{"formula": "a single Mo adatom on W(110) under 3% of biaxial compression", "xc": "r2SCAN+rVV10", "distance to the nearest W atom (at its lowest site) [Å]": 2.44, "height above the clean surface's outermost atom (at its lowest site) [Å]": 1.89, "Bader charge (at its lowest site) [e]": -0.05, "magnitude of its Hirshfeld spin moment (at its lowest site) [μB]": 0.00}